Simulation summary

Task: estimate the r2SCAN result for Cu₂RhTi in P4/mmm, no. 123.
Answer: e-ph resistivity at 300 K (I ∥ ab) 34.82 μΩ·cm, phonon-limited electrical resistivity ρ_c at 300 K 75.40 μΩ·cm, e-ph coupling constant 0.448 and electron mean free path at 300 K 2.812 nm

Task: estimate the r2SCAN result for Al₂GaCu₂ in P3̄m1, no. 164.
Answer: e-ph resistivity at 300 K (I ∥ ab) 7.511 μΩ·cm, phonon-limited electrical resistivity ρ_c at 300 K 12.27 μΩ·cm, e-ph coupling constant 0.336 and electron mean free path at 300 K 14.68 nm

Task: estimate the r2SCAN result for InAgHf₂ in P4/mmm, no. 123.
Answer: e-ph resistivity at 300 K (I ∥ ab) 23.01 μΩ·cm, phonon-limited electrical resistivity ρ_c at 300 K 35.04 μΩ·cm, e-ph coupling constant 0.460 and electron mean free path at 300 K 5.776 nm

Task: estimate the r2SCAN result for ZnCu₆Pt in P4/mmm, no. 123.
Answer: e-ph resistivity at 300 K (I ∥ ab) 5.186 μΩ·cm, phonon-limited electrical resistivity ρ_c at 300 K 4.415 μΩ·cm, e-ph coupling constant 0.162 and electron mean free path at 300 K 23.60 nm

Q: What does PBEsol give for NbVHf₂N₄ in P3m1, no. 156 (at the lattice parameters of Hf₂TaNbN₄)?
A: The e-ph resistivity at 300 K (I ∥ ab) is 66.91 μΩ·cm, the phonon-limited electrical resistivity ρ_c at 300 K is 62.79 μΩ·cm, the e-ph coupling constant is 0.484 and the electron mean free path at 300 K is 2.989 nm.

Q: What does r2SCAN give for MoTa₅Si₂ in P4̄m2, no. 115 (remark: doubtful)?
A: The e-ph resistivity at 300 K (I ∥ ab) is 130.3 μΩ·cm, the phonon-limited electrical resistivity ρ_c at 300 K is 185.3 μΩ·cm, the e-ph coupling constant is 1.397 and the electron mean free path at 300 K is 1.231 nm.

Q: What does PBEsol give for Mg2TiAl in P4/mmm (on the lattice of Mg2TiSn)?
A: The e-ph resistivity at 300 K (I ∥ ab) is 17.55 μΩ·cm, the phonon-limited electrical resistivity ρ_c at 300 K is 22.41 μΩ·cm, the e-ph coupling constant is 0.174 and the electron mean free path at 300 K is 9.451 nm.

Task: estimate the r2SCAN result for GaMo₂C in R3m, no. 160.
Answer: e-ph resistivity at 300 K (I ∥ ab) 14.27 μΩ·cm, phonon-limited electrical resistivity ρ_c at 300 K 42.05 μΩ·cm, e-ph coupling constant 0.388 and electron mean free path at 300 K 6.404 nm

Q: What does PBEsol give for W₃Mo₅ in P4/mmm, no. 123 (at the lattice parameters of Ta₅W₃)?
A: The e-ph resistivity at 300 K (I ∥ ab) is 7.874 μΩ·cm, the phonon-limited electrical resistivity ρ_c at 300 K is 8.877 μΩ·cm, the e-ph coupling constant is 0.387 and the electron mean free path at 300 K is 11.41 nm.

Q: What does r2SCAN give for HfScN₂ in P6₃/mmc, no. 194?
A: The e-ph resistivity at 300 K (I ∥ ab) is 26.57 μΩ·cm, the phonon-limited electrical resistivity ρ_c at 300 K is 13.27 μΩ·cm, the e-ph coupling constant is 0.469 and the electron mean free path at 300 K is 6.843 nm.

Q: What does r2SCAN give for Rh₃Cu in P4/mmm, no. 123 (at the lattice parameters of IrRh₃)?
A: The e-ph resistivity at 300 K (I ∥ ab) is 7.255 μΩ·cm, the phonon-limited electrical resistivity ρ_c at 300 K is 8.924 μΩ·cm, the e-ph coupling constant is 0.256 and the electron mean free path at 300 K is 8.712 nm.

Task: estimate the r2SCAN result for W4Nb3 in R-3m (on the lattice of Ta4Nb3).
Answer: e-ph resistivity at 300 K (I ∥ ab) 7.423 μΩ·cm, phonon-limited electrical resistivity ρ_c at 300 K 8.078 μΩ·cm, e-ph coupling constant 0.245 and electron mean free path at 300 K 14.74 nm